Calculated properties

r²SCAN gives Cs2Na3LiF6 in C2 a volume of 16 Å³ per atom.

GGA-PBEsol predicts that CdInSbTe in R3m has a volume of 34 Å³ per atom.